Q: What does DFT-r2SCAN give for Pd3 Sb4 Zr3 (I-43d) (T/K = 600)?
A: The phonon frequency below which 50% of the heat is carried for a grain size of 100 nm is 46 cm^-1 and the phonon frequency below which 90% of the heat is carried for a grain size of 100 nm is 133 cm^-1.